First-principles data

PBEsol on r²SCAN+rVV10 geometries gives a freestanding HfO2 membrane with (111) faces and 2 cation layers, derived from the polar oIII polymorph (Pca2_1) (polar axis ∥ c, 1×2 cell (90 Å²), 1 O²⁻ per cell adsorbed on the (+) face and as many removed from the (−) face, signs from as-cut P) (remark: not checked against measurements) an energy of the crystal that it was cut from relative to the bulk monoclinic (P21/c) phase of 60.0 meV per cation.

PBEsol on r²SCAN+rVV10 geometries predicts that a vacuum-separated Hf0.5Zr0.5O2 (001) slab containing 2 cation layers and constructed from the monoclinic structure (space group P21/c) (alternating Hf and Zr planes, bare surfaces) (remark: not checked against measurements) has an energy of the crystal that it was cut from relative to the bulk monoclinic (P21/c) phase of 0.1 meV per cation.

PBEsol on r²SCAN+rVV10 geometries gives a free-standing (111) film of 5 cation layers cut from cubic P-43m ZrO2 (with 2 × (O replaced by NH) on each face per 45 Å² cell) (remark: not checked against measurements) an energy of the crystal that it was cut from relative to the bulk monoclinic (P21/c) phase of 100.1 meV per cation.